Within LDA, a sheet of Sn2SSe (Pmc21) (4 layers) (remark: doubtful) is found to have an IP of 4.74 eV. The (100) surface of K3OBr (P4/mbm) (10.9 Å film) was studied in LDA, where its IP equals 2.11 eV. Within PBEsol, the (110) surface plane of CuO₆V₂ (#2) (6.4 Å thick) is found to have an IP of 7.31 eV. A freestanding sheet of ordered Sn₀.₅Ge₀.₅S₀.₇₅Se₁.₂₅ (#6) (2-layer) was studied in HSE06+D3 (remark: doubtful), where its IP equals 6.60 eV. The (010) surface plane of O₄SrW (#36) (14.5 Å thick) was studied in HSE06, where its IP equals 7.77 eV. Within LDA, the (100) surface plane of AgBa₂O₆Sb (#87) (11.2 Å thick) is found to have an IP of 5.83 eV. A freestanding sheet of ordered GaTe₀.₅S₀.₅ (#164) (2-layer) was studied in LDA, where its IP equals 5.54 eV. A freestanding sheet of O₃Te was studied in r2SCAN, where its IP equals 9.63 eV. A freestanding sheet of SSeSn (#12) (2-layer) was studied in HSE06+D3, where its IP equals 6.71 eV. A freestanding sheet of ordered Zr₀.₅Ti₀.₅S₂ was studied in HSE12s, where its IP equals 6.87 eV. The (100) surface plane of BGa₂N₂P (#44) (8.0 Å thick) was studied in PBEsol+D3(BJ), where its IP equals 5.25 eV. Within PBEsol, the (111) surface plane of H₆Na₂Pd (#225) (12.5 Å thick) is found to have an IP of 5.63 eV.